According to PET-OMat-S (machine-learned potential), hexagonal SnGe3 [P63mc] (+3% uniaxial deformation along [0001]) has an energy relative to the unstrained cell of 6.835 meV/atom and a uniaxial stress, positive in tension of 2.720 GPa.
According to DFT (PBE), orthorhombic Ni2IrFe [Pmm2] (+1% uniaxial deformation along [010]) has a magnetic moment of 1.05 μB/atom.
At the vdW-DF2 level, cubic Ga2PtLi [Fm-3m] shows a density of states within about 0.2 eV of the Fermi level of 0.317 states/eV per atom and a mean Fermi velocity of 8.852 10⁵ m/s.
At the DFT (PBE) level, monoclinic AlAgB4C4 [P2/m] (-0.5% uniaxial deformation along [001]) shows a lattice constant a of 4.717 Å, a lattice constant b of 2.767 Å, a lattice constant c of 7.609 Å, a density of 3.895 g/cm³, a mean distance to the nearest neighbour of 1.685 Å and a shortest distance from C to its first shell of neighbours of 1.544 Å.
According to DFT (PBEsol), orthorhombic Sb3GaO4S2 [Amm2] (8 GPa) has a density of states within about 0.2 eV of the Fermi level of 0.109 states/eV per atom.
At the DFT-LDA level, a two-dimensional crystal of SnBa2GeSe4 (cell parameters taken from Ba2SnGeS4) (remark: doubtful) shows an ionization potential of 3.06 eV.
According to DFT (r2SCAN), tetragonal Zn3CaO4 [I-42m] (+0.5% uniaxial deformation along [100]) has a hole mass (harmonic mean over directions) of 1.151 m_e.
At the RPBE level, tetragonal lutetium orthotantalate [P-4m2] shows a hole mass (harmonic mean over directions) of 1.587 m_e.